{"formula": "Mo (110), bare", "case": "bis(cyclopentadienyl)dihydridomolybdenum adsorbed on a full inhibitor layer of bis(dimethylamino)dimethylsilane (bound by SiMe2(NMe2)2 → SiC6H17N2* + ½ H2; 2.0 per nm²), 1.54 nm² cell", "xc": "transition-state theory on r2SCAN+rVV10", "remark": "not checked against measurements; with estimated vibrations", "Arrhenius activation energy for molecular desorption (250 °C) [eV]": 0.60, "log10 of the pre-exponential factor for molecular desorption in s⁻¹ at 250 °C": 17.0, "log10 of the rate constant for non-dissociative desorption in s⁻¹ at 150 °C": 9.8, "log10 of the rate constant for non-dissociative desorption in s⁻¹ at 250 °C": 11.2, "log10 of the rate constant for non-dissociative desorption in s⁻¹ at 350 °C": 12.1}